First-principles data

| Formula | Symmetry | System | Method | Remark | Result |
|---|---|---|---|---|---|
| wurtzite ZnO | P63mc | vacancy of Zn next to a vacancy of Zn | HSE06 | v_Zn–v_Zn(-4) may not be converged | Eb for Fermi energy at the conduction band edge (positive if bound) -1.41 eV |
| chalcopyrite CdSnAs2 | - | Sb(Sn) center | HSE06 | - | (+/0) level relative to the valence band maximum 0.28 eV; (+/0) level's depth below the conduction band minimum 0.00 eV |
| 6H-perovskite Ba3MgIr2O9 | - | (10-10) face, top layer a half layer of Ba2Mg2, then O | r2SCAN | - | atom-projected moment m of the Ir atoms closest to the surface 0.76 μ_B |
| 4H-SiC | P63mc | interstitial C next to interstitial F | HSE06 | shallow levels aren't counted | lower limit of the stable charge-state range -3 e |
| BaAl4O7 | Pnma | (100) face, top layer 2 O, then BaAl2O, from the bulk band edges | r2SCAN | - | ionization potential (IP) 8.59 eV |
| antarcticite (CaCl2·6H2O) | - | (10-11) face, top layer H, then HO2, from the bulk band edges | r2SCAN+rVV10 | - | ionization potential (IP) 7.47 eV |
| Ge4Se3S | P-1 | (-112) face, top layer 2 Se, then Se | r2SCAN+rVV10 | - | surface relaxation Δz of the outer Se atoms (relative to the slab center, outward positive) 0.07 Å |
| Hg2GeO4 | Fddd | Ge vacancy | HSE06 | further charges may be stable | (3+/2+) level relative to the valence band maximum 0.45 eV; (3+/2+) level's depth below the conduction band minimum 1.84 eV; (2+/+) level relative to the valence band maximum 1.16 eV; (2+/+) level's depth below the conduction band minimum 1.13 eV; (+/0) level relative to the valence band maximum 1.22 eV; (+/0) level's depth below the conduction band minimum 1.07 eV |